DFT-r2SCAN gives Zn2IBr3 (#115) an atomic volume of 27.1 A^3/atom. DFT-r2SCAN gives Ca2LaNbO6 (R3) (-1% biaxial strain in the (0001) plane) an atomic volume of 14.3 A^3/atom. DFT-r2SCAN gives Tl2ZrCl4IBr (Cm) (+3% biaxial strain in the (001) plane) an atomic volume of 33.2 A^3/atom. DFT-PBEsol predicts that In3GaAs3Sb (Pmm2) has an atomic volume of 28.2 A^3/atom. WC gives Ru3Ir (#194) an atomic volume of 13.6 A^3/atom. EAM (force field) predicts that L10 AuPd (P4/mmm) (remark: doubtful: it relaxed to a cell whose proportions differ from the given one's by over 8%) has an atomic volume of 16.1 A^3/atom. DFT-r2SCAN predicts that Zn2SO (Pm) has an atomic volume of 15.3 A^3/atom. DFT-PBEsol predicts that SnGe5N8 (#216) ((001)-plane biaxial strain: +1.6%) has an atomic volume of 10.7 A^3/atom. TM predicts that Ti3Ir2PtAl3 (P-62m) has an atomic volume of 15.1 A^3/atom. DFT-PBEsol gives MgSiN2 (#8) an atomic volume of 10.7 A^3/atom. GFN1-xTB (tight binding) predicts that Ga4PAs2Sb (#82) has an atomic volume of 24.7 A^3/atom. DFT (LDA) gives Zr4C3P (#221) an atomic volume of 13.8 A^3/atom. rVV10 gives Zr3SSe5 (#156) an atomic volume of 25.5 A^3/atom. r2SCAN-L predicts that Cu3Mg2P (#166) has an atomic volume of 14.1 A^3/atom. PET-OMat-S+D3(BJ) (machine-learned potential) gives AlCdAgTe3 (#8) an atomic volume of 31.6 A^3/atom. DFT-PBEsol predicts that Ag2Ba2Se3 (#12) has an atomic volume of 27.2 A^3/atom.